Calculated properties

Compound  System  Functional  Remark  ¹¹⁵In hyperfine tensor average (Axx + Ayy + Azz)/3 [MHz]  Smallest-magnitude principal value of the ¹¹⁵In hyperfine tensor [MHz]  Principal value of A(¹¹⁵In) with the second-largest magnitude [MHz]  ¹¹⁵In hyperfine coupling tensor principal component (largest in magnitude) [MHz]
amorphous In-Zn oxide (In:Zn = 5:1)  In atom (neighbours O at 2.09, 2.13, 2.14, 2.20, 2.26 and 2.47 Å; nearest metal In at 3.01 Å; 3.71 Å from the defect) at interstitial H (charge 0; as H on metal; nearest metals In at 2.0 Å, In at 2.1 Å, Zn at 3.1 Å, In at 3.2 Å and In at 3.5 Å)  LAK on r2SCAN geometries  a learned potential made the glass; the structure isn't a minimum in HSE06; the isotropic part lacks core polarization; this form is never the stable one in HSE06  -87.5  -86.0  -87.8  -88.9
amorphous In-Ga-O with In:Ga = 1:5  In atom (neighbours O at 2.11, 2.12, 2.15, 2.20 and 2.58 Å; nearest metal Ga at 2.93 Å; 2.09 Å from the defect) at an O vacancy holding one H (charge 0; as H on metal; the missing O was bonded to 1 In and 2 Ga; nearest metals Ga at 1.9 Å, In at 2.1 Å, Ga at 2.1 Å, Ga at 3.1 Å and Ga at 3.6 Å)  HSE06 on r2SCAN geometries  not checked against measurements; a learned potential made the glass; this method's Ga and In couplings were 30 to 70% too small in two measured radicals; the isotropic part lacks core polarization; this form is never the stable one in HSE06  1709  1654  1661  1812
amorphous In-Ga-Zn-O (In:Ga:Zn = 1:3:2)  In atom (neighbours O at 2.06, 2.06, 2.07, 2.23 and 2.38 Å; nearest metal Ga at 3.05 Å; 3.43 Å from the defect) at an O vacancy (charge +1; the missing O was bonded to 1 In, 1 Ga and 1 Zn; nearest metals Ga at 1.7 Å, Zn at 2.0 Å, In at 2.5 Å, Ga at 3.1 Å and In at 3.4 Å)  r²SCAN  not checked against measurements; a learned potential made the glass; this method's Ga and In couplings were 30 to 70% too small in two measured radicals; the isotropic part lacks core polarization; this form is never the stable one in HSE06  -28.3  -26.6  -29.0  -29.4
amorphous In-Zn oxide (In:Zn = 1:1)  In atom (neighbours O at 2.08, 2.10, 2.13, 2.17 and 2.21 Å; nearest metal In at 3.23 Å; 4.84 Å from the defect) at an O vacancy (charge +1; the missing O was bonded to 2 In and 1 Zn; nearest metals In at 2.0 Å, Zn at 2.1 Å, In at 2.3 Å, In at 3.1 Å and Zn at 3.8 Å)  LAK on r2SCAN geometries  not checked against measurements; a learned potential made the glass; it may ionize in a larger cell; the isotropic part lacks core polarization; this form is never the stable one in HSE06  50.1  47.2  48.2  54.9
low-density non-crystalline InGaZnO4 (mass density 4.75 g/cm³)  In atom (neighbours O at 2.00, 2.07, 2.08, 2.21 and 2.22 Å; nearest metal Ga at 2.96 Å; 4.88 Å from the defect) at an O vacancy (charge +1; the missing O was bonded to 2 In and 1 Ga; nearest metals Ga at 1.9 Å, In at 2.0 Å, In at 2.5 Å, Ga at 3.3 Å and In at 3.7 Å)  HSE06 on r2SCAN geometries  not checked against measurements; a learned potential made the glass; this method's Ga and In couplings were 30 to 70% too small in two measured radicals; the isotropic part lacks core polarization; this form is never the stable one in HSE06  45.0  41.7  41.9  51.5
amorphous In-Ga-Zn-O (In:Ga:Zn = 2:1:2)  In atom (neighbours O at 2.08, 2.09, 2.12, 2.24 and 2.29 Å; nearest metal Zn at 3.15 Å; 4.44 Å from the defect) at an O vacancy (charge +1; the missing O was bonded to 3 In and 1 Ga; nearest metals Ga at 1.8 Å, In at 2.4 Å, In at 2.4 Å, In at 2.5 Å and Ga at 3.6 Å)  r²SCAN  not checked against measurements; a learned potential made the glass; this method's Ga and In couplings were 30 to 70% too small in two measured radicals; the isotropic part lacks core polarization; this form is never the stable one in HSE06  81.9  80.9  81.5  83.3
amorphous In-Ga-Zn-O (In:Ga:Zn = 2:3:1)  In atom (neighbours O at 2.06, 2.10, 2.16, 2.24, 2.27 and 2.36 Å; nearest metal Ga at 3.15 Å; 5.46 Å from the defect) at an O vacancy (charge +1; the missing O was bonded to 1 In and 2 Ga; nearest metals Ga at 1.7 Å, In at 2.1 Å, Ga at 2.3 Å, Ga at 3.2 Å and Ga at 3.7 Å)  LAK on r2SCAN geometries  not checked against measurements; a learned potential made the glass; the isotropic part lacks core polarization; this form is never the stable one in HSE06  45.0  42.7  43.0  49.4
amorphous In-Ga-O with In:Ga = 1:2  In atom (neighbours O at 2.11, 2.15, 2.21, 2.23, 2.24 and 2.26 Å; nearest metal Ga at 2.96 Å; 4.46 Å from the defect) at an O vacancy holding two H (charge +1; as H2; the missing O was bonded to 4 Ga; nearest metals Ga at 1.9 Å, Ga at 2.2 Å, Ga at 2.3 Å, Ga at 2.3 Å and Ga at 3.3 Å)  r²SCAN  not checked against measurements; a learned potential made the glass; this method's Ga and In couplings were 30 to 70% too small in two measured radicals; the isotropic part lacks core polarization; this form is never the stable one in HSE06  38.5  36.6  37.0  41.7
am-In2O3  In atom (neighbours O at 2.01, 2.07, 2.09, 2.13 and 2.61 Å; nearest metal In at 3.33 Å; 2.3 Å from the defect) at an O vacancy (charge +1; the missing O was bonded to 4 In; nearest metals In at 1.9 Å, In at 2.2 Å, In at 2.3 Å, In at 2.6 Å and In at 3.6 Å)  LAK on r2SCAN geometries  not checked against measurements; a learned potential made the glass; it may ionize in a larger cell; the isotropic part lacks core polarization; this form is never the stable one in HSE06  90.0  82.0  84.0  103
amorphous In-Zn-O with In:Zn = 2:1  In atom (neighbours O at 2.04, 2.12, 2.18, 2.25, 2.26 and 2.60 Å; nearest metal In at 3.14 Å; 5.74 Å from the defect) at an O vacancy (charge +1; the missing O was bonded to 1 In and 3 Zn; nearest metals Zn at 1.9 Å, Zn at 2.4 Å, In at 2.4 Å, Zn at 2.5 Å and In at 3.3 Å)  r²SCAN  not checked against measurements; a learned potential made the glass; this method's Ga and In couplings were 30 to 70% too small in two measured radicals; the isotropic part lacks core polarization; this form is never the stable one in HSE06  56.5  54.4  54.7  60.4
amorphous In-Ga-Zn-O (In:Ga:Zn = 3:1:2)  In atom (neighbours O at 2.03, 2.04, 2.08, 2.24 and 2.30 Å; nearest metal Zn at 3.01 Å; 5.35 Å from the defect) at an O vacancy (charge +1; the missing O was bonded to 1 In, 1 Ga and 2 Zn; nearest metals Ga at 1.9 Å, Zn at 2.0 Å, Zn at 2.4 Å, In at 2.6 Å and In at 3.4 Å)  HSE06 on r2SCAN geometries  not checked against measurements; a learned potential made the glass; this method's Ga and In couplings were 30 to 70% too small in two measured radicals; the isotropic part lacks core polarization; this form is never the stable one in HSE06  52.7  51.0  51.2  56.0
amorphous In-Ga-Zn-O (In:Ga:Zn = 5:1:6)  In atom (neighbours O at 2.06, 2.09, 2.22, 2.23 and 2.35 Å; nearest metal Zn at 3.26 Å; 2.27 Å from the defect) at an O vacancy (charge +1; the missing O was bonded to 4 In; nearest metals In at 1.7 Å, In at 2.2 Å, In at 2.3 Å, In at 2.4 Å and Zn at 3.7 Å)  LAK on r2SCAN geometries  not checked against measurements; a learned potential made the glass; it may ionize in a larger cell; the isotropic part lacks core polarization; this form is never the stable one in HSE06  180  180  180  181
amorphous In-Ga-Zn-O (In:Ga:Zn = 4:1:1)  In atom (neighbours O at 2.04, 2.05, 2.05 and 2.09 Å; nearest metal Zn at 3.24 Å; 4.51 Å from the defect) at an O vacancy (charge +1; the missing O was bonded to 1 In, 1 Ga and 2 Zn; nearest metals Ga at 1.7 Å, Zn at 2.3 Å, In at 2.4 Å, Zn at 2.5 Å and Zn at 3.3 Å)  r²SCAN  not checked against measurements; a learned potential made the glass; it may ionize in a larger cell; this method's Ga and In couplings were 30 to 70% too small in two measured radicals; the isotropic part lacks core polarization; this form is never the stable one in HSE06  53.0  51.6  51.8  55.7
amorphous In-Ga-Zn-O (In:Ga:Zn = 5:1:3)  In atom (neighbours O at 2.07, 2.16, 2.19, 2.27 and 2.32 Å; nearest metal Zn at 2.94 Å; 1.99 Å from the defect) at an O vacancy (charge +1; the missing O was bonded to 4 In; nearest metals In at 2.0 Å, In at 2.0 Å, In at 2.3 Å, In at 3.6 Å and In at 3.7 Å)  LAK on r2SCAN geometries  not checked against measurements; a learned potential made the glass; it may ionize in a larger cell; the isotropic part lacks core polarization; this form is never the stable one in HSE06  1116  1075  1078  1194
amorphous In-Ga-Zn-O (In:Ga:Zn = 1:3:6)  In atom (neighbours O at 2.02, 2.03, 2.08 and 2.12 Å; nearest metal Zn at 3.11 Å; 2.03 Å from the defect) at an O vacancy (charge +1; the missing O was bonded to 1 In, 1 Ga and 2 Zn; nearest metals Ga at 1.8 Å, In at 2.0 Å, Zn at 2.1 Å, Zn at 2.1 Å and Zn at 3.5 Å)  r²SCAN  not checked against measurements; a learned potential made the glass; this method's Ga and In couplings were 30 to 70% too small in two measured radicals; the isotropic part lacks core polarization; this form is never the stable one in HSE06  282  264  265  316
amorphous In-Zn-O with In:Zn = 1:3  In atom (neighbours O at 2.15, 2.20, 2.23, 2.31, 2.31 and 2.42 Å; nearest metal Zn at 2.99 Å; 2.22 Å from the defect) at an O vacancy (charge +1; the missing O was bonded to 1 In and 3 Zn; nearest metals Zn at 1.9 Å, Zn at 2.0 Å, Zn at 2.1 Å, In at 2.2 Å and Zn at 3.1 Å)  LAK on r2SCAN geometries  not checked against measurements; a learned potential made the glass; it may ionize in a larger cell; the isotropic part lacks core polarization; this form is never the stable one in HSE06  211  194  194  245
amorphous In-Ga-O with In:Ga = 2:1  In atom (neighbours O at 2.08, 2.12, 2.13, 2.27, 2.34 and 2.38 Å; H at 2.12 Å; nearest metal Ga at 3.07 Å; 2.12 Å from the defect) at interstitial H (charge 0; as H on metal; nearest metals In at 2.1 Å, Ga at 2.7 Å, In at 2.8 Å, In at 3.2 Å and Ga at 3.2 Å)  r²SCAN  a learned potential made the glass; the structure isn't a minimum in HSE06; this method's Ga and In couplings were 30 to 70% too small in two measured radicals; the isotropic part lacks core polarization; this form is never the stable one in HSE06  -202  -181  -210  -215
amorphous In-Ga-Zn-O (In:Ga:Zn = 1:2:1)  In atom (neighbours O at 2.09, 2.14, 2.17, 2.18, 2.20 and 2.27 Å; nearest metal Zn at 3.03 Å; 4.89 Å from the defect) at an O vacancy (charge +1; the missing O was bonded to 1 In, 1 Ga and 1 Zn; nearest metals In at 1.9 Å, Zn at 2.0 Å, Ga at 2.7 Å, Zn at 3.4 Å and Ga at 3.5 Å)  r²SCAN  not checked against measurements; a learned potential made the glass; it may ionize in a larger cell; this method's Ga and In couplings were 30 to 70% too small in two measured radicals; the isotropic part lacks core polarization; this form is never the stable one in HSE06  101  99.0  99.0  105
amorphous In-Ga-Zn-O (In:Ga:Zn = 4:2:3)  In atom (neighbours O at 2.04, 2.05, 2.07 and 2.08 Å; nearest metal Ga at 3.27 Å; 4.55 Å from the defect) at an O vacancy (charge +1; the missing O was bonded to 1 In, 1 Ga and 2 Zn; nearest metals Ga at 1.7 Å, Zn at 2.1 Å, Zn at 2.2 Å, In at 2.4 Å and Zn at 3.5 Å)  r²SCAN  not checked against measurements; a learned potential made the glass; this method's Ga and In couplings were 30 to 70% too small in two measured radicals; the isotropic part lacks core polarization; this form is never the stable one in HSE06  104  101  102  110
amorphous In-Ga-Zn-O (In:Ga:Zn = 1:4:1)  In atom (neighbours O at 2.05, 2.11, 2.15, 2.19 and 2.20 Å; nearest metal Ga at 2.81 Å; 2.18 Å from the defect) at an O vacancy (charge +1; the missing O was bonded to 1 In and 2 Ga; nearest metals Ga at 1.7 Å, In at 2.2 Å, Ga at 2.7 Å, In at 3.4 Å and Ga at 3.4 Å)  HSE06 on r2SCAN geometries  not checked against measurements; a learned potential made the glass; this method's Ga and In couplings were 30 to 70% too small in two measured radicals; the isotropic part lacks core polarization; this form is never the stable one in HSE06  685  657  661  737
amorphous In-Ga-O with In:Ga = 1:1  In atom (neighbours O at 2.07, 2.08, 2.13, 2.17 and 2.31 Å; nearest metal Ga at 3.01 Å; 2.65 Å from the defect) at interstitial H (charge 0; as a hydroxyl; nearest metals Ga at 2.4 Å, Ga at 2.6 Å, In at 2.7 Å, In at 2.8 Å and Ga at 2.8 Å)  r²SCAN  not checked against measurements; a learned potential made the glass; this method's Ga and In couplings were 30 to 70% too small in two measured radicals; the isotropic part lacks core polarization; this form is never the stable one in HSE06  384  358  363  432
amorphous In-Ga-Zn-O (In:Ga:Zn = 3:2:1)  In atom (neighbours O at 2.11, 2.14, 2.19, 2.20, 2.21 and 2.38 Å; nearest metal Zn at 2.97 Å; 5.03 Å from the defect) at an O vacancy (charge +1; the missing O was bonded to 2 In and 2 Ga; nearest metals In at 2.1 Å, Ga at 2.3 Å, In at 2.3 Å, Ga at 2.4 Å and In at 3.0 Å)  r²SCAN  not checked against measurements; a learned potential made the glass; it may ionize in a larger cell; this method's Ga and In couplings were 30 to 70% too small in two measured radicals; the isotropic part lacks core polarization; this form is never the stable one in HSE06  227  226  227  229
amorphous In-Zn oxide (In:Zn = 1:2)  In atom (neighbours O at 2.09, 2.13, 2.15, 2.20 and 2.22 Å; nearest metal Zn at 2.95 Å; 4.9 Å from the defect) at an O vacancy (charge +1; the missing O was bonded to 2 In and 2 Zn; nearest metals In at 2.0 Å, Zn at 2.1 Å, In at 2.2 Å, Zn at 2.9 Å and Zn at 3.5 Å)  LAK on r2SCAN geometries  not checked against measurements; a learned potential made the glass; it may ionize in a larger cell; the isotropic part lacks core polarization; this form is never the stable one in HSE06  87.0  86.0  86.0  90.0
amorphous In-Ga-Zn-O (In:Ga:Zn = 3:1:1)  In atom (neighbours O at 2.11, 2.13, 2.16 and 2.18 Å; H at 1.96 Å; nearest metal Ga at 3.40 Å; 1.96 Å from the defect) at an O vacancy holding one H (charge 0; as H on metal; the missing O was bonded to 3 In; nearest metals In at 2.0 Å, In at 2.1 Å, In at 2.1 Å, Ga at 3.5 Å and In at 3.8 Å)  r²SCAN  not checked against measurements; a learned potential made the glass; it may ionize in a larger cell; this method's Ga and In couplings were 30 to 70% too small in two measured radicals; the isotropic part lacks core polarization; this form is never the stable one in HSE06  119  107  108  143